LC-ωPBE-D3(BJ)/SMD//B3LYP-D4 predicts that the reaction of Si(OSiH<sub>3</sub>)(OH)<sub>2</sub>–OH (model compound for SiO<sub>2</sub>) with H<sub>3</sub>PO<sub>4</sub> and the H<sub>3</sub>O⁺ ion that cleaves the Si–O linkage in water (microsolvated by 3 additional H2O, c(preassociated etchant) = 1 mol/L, associative path) (remark: this method missed its lab check) has a reactant-complex free energy at 25 °C, referenced to the free reactants of 25.1 kJ mol⁻¹, a Gibbs free energy of the first transition state (Si-O bond formation and 2 H transfers) relative to the separated reactants at 25 °C of 65.3 kJ mol⁻¹, a relative free energy ΔG of the adduct IM1 at 25 °C (separated reactants taken as zero) of 44.0 kJ mol⁻¹, a Gibbs free energy of the second intermediate (adduct) relative to the separated reactants at 25 °C of 45.7 kJ mol⁻¹, a ΔG of TS2 vs. separated reactants (Si–O cleavage, 25 °C) of 55.3 kJ mol⁻¹ and a Gibbs free energy of the product complex relative to the separated reactants at 25 °C of 27.5 kJ mol⁻¹.
r2SCAN with HSE06 band edges predicts that the point defect Cu<sub>i</sub> in ZrPbO<sub>3</sub> (space group #55) (remark: a lower state may be missing; a further charge may be stable; the carriers may be the host's own) has a highest thermodynamically stable charge state of 3 e and a lowest stable charge state of -1 e.
HSE06 gives an O vacancy near the interface of Hf<sub>0.5</sub>Zr<sub>0.5</sub>O<sub>2</sub>/SiO<sub>2</sub> on Si(001) (2.7 Å into the amorphous SiO2 from interface 2, the first interface of SiO2 with Hf0.5Zr0.5O2, at a site bonded to 2 Si) (remark: one site in one model) a net magnetic moment (spin only) in charge state +2 of 0.00 Bohr magnetons and a d(Si–Si), shortest across the vacancy in the +2 charge state of 4.67 Å.
RPBE on rescaled rev-vdW-DF2 geometries predicts that Mo(100) with one Mo atom 3.0 Å below the surface replaced by Sc (remark: the same calculation in rev-vdW-DF2 missed its lab check on pure metals) has a substitutional formation energy E<sub>form</sub> (Sc supplied by solid scandium, Mo removed to solid molybdenum) of -0.08 eV and an impurity segregation energy, E(this site) − E(same site type 4.6 Å deep) of -0.56 eV.
rev-vdW-DF2 gives Ir(CH<sub>2</sub>CHCH<sub>2</sub>)(CO)<sub>3</sub>* → Ir(CH<sub>2</sub>CHCH)(CO)<sub>3</sub>* + H* on Ir(111) precovered with 3.1 CH<sub>2</sub>CHCH<sub>2</sub>/nm² (simulation cell of 1.61 nm² in the surface plane) (remark: this method missed its lab check on clean surfaces' barriers; a bond is so stretched that an adsorbate may be little more than its pieces; a ligand is bound by another atom than usual; the barrier may be far too high, as the path may not begin at the reactant's lowest pose) an activation barrier relative to the adsorbed reactant of 0.80 eV.
HSE06 predicts that the (H<sub>i</sub>–Ti<sub>Si</sub>) defect complex in 4H-SiC (space group #186) (lowest-energy structure taken separately for each charge) (remark: not checked against measurements) has a formation energy relative to the unstrained crystal at -1.5% hydrostatic volume strain, charge -1, Fermi energy at the valence band edge of 172 meV, a formation energy relative to the unstrained crystal at +1.5% hydrostatic volume strain, charge -1, Fermi energy at the valence band edge of -169 meV, a strain-induced shift in formation energy under -2% in-plane biaxial strain on (001), q = -1, E<sub>F</sub> = E<sub>VBM</sub> of 352 meV, a strain-induced shift in formation energy under +2% in-plane biaxial strain on (001), q = -1, E<sub>F</sub> = E<sub>VBM</sub> of -558 meV, a change in defect formation energy at -1% strain under uniaxial stress along [100] for charge state -1, most favorable orientation, Fermi level at the VBM of 17 meV and a change in defect formation energy at +1% strain under uniaxial stress along [100] for charge state -1, most favorable orientation, Fermi level at the VBM of -129 meV.
r2SCAN on HSE06 geometries gives Y on Hf's site next to a vacancy of O in HfO2 (space group Pca21) (charge 0, spin 1/2, on the O site with 3 Hf at a mean 2.10 Å, about C1 symmetry, nucleus: O with 3 Hf at 2.02 to 2.21 Å, 4.02 Å from the atom with the most spin) (remark: the electron may be partly the host's own; in a test radical the isotropic part was over 25% off the all-electron value) an isotropic hyperfine interaction with the oxygen-17 nucleus of -10.0 MHz and a ¹⁷O dipolar hyperfine coupling T (A∥ = a<sub>iso</sub> + 2T) of -2.49 MHz.
HSE06 predicts that interstitial H near the interface of pseudomorphic Ge on Si(001) (0.0 Å into the Si from interface 1, bonded to 1 Ge + 1 Si at charge +1, bonded to 1 Si at charge -1) (remark: one site in one model) has a net magnetic moment (spin only) in charge state +1 of 0.00 Bohr magnetons, a H–Si bond length, the shortest bond of the H atom, in charge state +1 of 1.553 Å and an IAO-based partial atomic charge on H at total charge +1 of -0.12 e.
r2SCAN ΔSCF on HSE06 geometries predicts that a Hf atom (bonded to 5 O at 1.90 to 2.19 Å; 2.1 Å from the defect's centre; 1.7 Å into the monoclinic HfO2 from the interface) at an O vacancy (charge 0; 3.5 Å into the monoclinic HfO2 from the interface) in a stack of amorphous SiO<sub>2</sub> with a monoclinic HfO<sub>2</sub>(001) overlayer (remark: atoms' shifts narrowly missed their lab check; one small model of the interface; the frozen core made Hf's shifts 21% too large in test molecules) has a Hf 4f XPS peak shift on the binding-energy scale, measured from the mean position inside the defect-free monoclinic-phase HfO<sub>2</sub> of -1.10 eV.
r2SCAN+rVV10 gives the etch step *GaCl + HCl(g) → *GaCl-Cl + H (on 1 Sb) (HCl splitting its H-Cl bond; once the site has reacted with 1 HCl) on bare (110) surface of GaSb (periodic slab with a lateral area of 1.58 nm²) (remark: the saddle covers only a later part of the step; charges from the smooth valence density) a summed Bader partial charge of the atoms supplied by the gas (transition state) of -0.24 e.
LAK on r2SCAN geometries predicts that a Zn atom (bonded to 4 O at 1.94 to 2.11 Å) in amorphous InZnO_x (In/Zn = 1/5) (defect-free quenched configuration #5) (remark: such values missed their lab check; a learned potential made the glass) has a zinc-67 quadrupolar coupling C_Q of -19.3 MHz.
optB88-vdW//rev-vdW-DF2 predicts that the ethyl-to-ethylidene step CpRu(CO)2Et* → CpRu(CO)2(CHCH3)* + H* on Ru(10-15) with a precoverage of 8.9 CO per square nanometre (simulation cell of 1.69 nm² in the surface plane) (remark: the same calculation in rev-vdW-DF2 missed its lab check on clean surfaces' barriers; it binds differently on the clean surface) has a TS energy shift, covered minus clean surface, gas-referenced of 0.70 eV.
r2SCAN ΔSCF on r2SCAN+rVV10 geometries predicts that a C atom (in C5HF6O2; bonded to 3 F and C; C-F 1.33 to 1.35 Å, C-C 1.54 Å) of reacted hexafluoroacetylacetone (enol) (split into C5HF6O2 (on Y) and H (on O)) on fluorinated bixbyite Y<sub>2</sub>O<sub>3</sub>(111) surface (3.1 bridging F/nm²) (coverage 0.52 × 10¹⁴ cm⁻²) (remark: not checked against measurements; other products may be lower; less sure, as electrons probably drifted into a level that the hole pulls down) has a C 1s core-level shift with respect to the C atom of gaseous hexafluoroacetylacetone that is bonded to 3 F and C and lies 1.34, 1.34, 1.34 and 1.52 Å from its heavy neighbours of -1.65 eV and a final-state (screening) part of the C 1s shift (relative to C bonded to 3 F and C in gaseous Hhfac, 1.34, 1.34, 1.34 and 1.52 Å from its heavy neighbours) of -1.04 eV.
r2SCAN+rVV10 gives the point defect Cr<sub>Sb</sub> in BiSbTe<sub>3</sub> (space group #10) (ordered alloy) a no. of unpaired electrons for defect charge 0 of 3, a no. of unpaired electrons for defect charge -1 of 4, a Cr local moment for q = 0 (PAW sphere) of 3.02 Bohr magnetons and a Cr local moment for q = -1 (PAW sphere) of 3.42 Bohr magnetons.
PBEsol predicts that the band of the rock of CH3 bonded to Al (the lower in wavenumber of 2 such; 2 modes per cell) at the reacting site after the step Hf-O-H* + AlMe3 → Hf-O-AlMe2* + CH4 (earlier: HfCl4 binds at O-H and loses Cl as HCl, then H2O replaces the grafted group's Cl with OH, releasing HCl (three times)) on α-cristobalite SiO2(101) with 4.9 single silanols per nm² (1.6 nm² cell) (remark: not checked against measurements; the product may have lower forms; rough, from few k-points) has an in-plane IR intensity per cell (x + y) of 140 km/mol.
r2SCAN ΔSCF gives an added N atom (bonded to 2 Ta at 1.87 to 2.00 Å and 1 Hf at 2.12 Å; 1.6 Å into the amorphous HfO2 from the electrode's outer plane) at interstitial N (1.6 Å into the amorphous HfO2 from the electrode's outer plane) in a stack of TaN(001)/a-HfO<sub>2</sub>/TaN(001) stack with 4.8 extra O atoms per nm² (remark: atoms' shifts narrowly missed their lab check; one small model of the interface; the stack has a lower, rebuilt form; includes a wider rearrangement of the stack) a N 1s BE (vs. E<sub>F</sub>, calibrated to one measured line) of 396.00 eV and a ΔE<sub>B</sub>(N 1s) relative to the electrode-interior average without the defect of -2.03 eV.